Computed values

compound; space group; system; functional; remark; result
wurtzite AlN; P6_3mc, #186; uniaxially strained by +1.6% along [0001]; r2SCAN; -; "hole effective mass (harmonic mean over directions) 0.784 m_0; energy relative to the unstrained structure 2.801 meV/atom; uniaxial stress σ (positive in tension) 5.709 GPa"
CrI2; P21; -; PBE+D3(BJ); doubtful: the gap is so narrow that the bands may be inverted; hole effective mass (harmonic mean over directions) 1.940 m_0
cubic Sr2NiWO6; Fm-3m, #225; under biaxial strain of -2.4% in the (111) plane; PBEsol; doubtful; hole effective mass (harmonic mean over directions) 0.689 m_0
monoclinic SnCSiO6; P2, #3; -; PBE; -; hole effective mass (harmonic mean over directions) 2.507 m_0
monoclinic ordered GeS0.25Se0.25Te0.5; Pm, #6; -; rev-vdW-DF2; -; hole effective mass (harmonic mean over directions) 0.217 m_0
rhombohedral Pb4GeSeTe4; R3m, #160; under biaxial strain of +1.6% in the (0001) plane, other dimensions fixed; PBEsol; doubtful; hole effective mass (harmonic mean over directions) 0.123 m_0
HfSiO4; I41/amd; +2.4% uniaxial strain along [100]; PBEsol; -; hole effective mass (harmonic mean over directions) 2.277 m_0
I-AuBr; -; -; PBE+D3(BJ); -; hole effective mass (harmonic mean over directions) 0.429 m_0
rhombohedral Zn3InScO6; R3m, #160; at the lattice parameters of Zn3InGaO6; SCAN; -; hole effective mass (harmonic mean over directions) 1.148 m_0
Sr2AlTaO6; P4/mmm; -1% biaxial strain in the (001) plane; PBEsol; doubtful; hole effective mass (harmonic mean over directions) 1.196 m_0
monoclinic Mg2CdO3; C2/m, #12; under biaxial strain of -1.5% in the (100) plane; PBEsol; -; "hole effective mass (harmonic mean over directions) 1.314 m_0; energy relative to the unstrained structure 4.485 meV/atom; mean in-plane normal stress in the tension-positive convention -4.436 GPa"
Mg2HfZrO6; P4/mmm; -; PBEsol; doubtful; hole effective mass (harmonic mean over directions) 1.633 m_0
tetragonal LaYAl2O6; I-42m, #121; uniaxially strained by -2.4% along [100]; PBEsol; -; "hole effective mass (harmonic mean over directions) 0.957 m_0; energy relative to the unstrained structure 6.148 meV/atom; uniaxial stress σ (positive in tension) -7.882 GPa"
rhombohedral BaSnCl4; R-3m, #166; -; LDA; -; hole effective mass (harmonic mean over directions) 2.062 m_0
rhombohedral Li2BiVO6; R3, #146; -; PBE; -; hole effective mass (harmonic mean over directions) 2.052 m_0
trigonal KAgI2; P-3m1, #164; -; PBEsol; -; hole effective mass (harmonic mean over directions) 0.775 m_0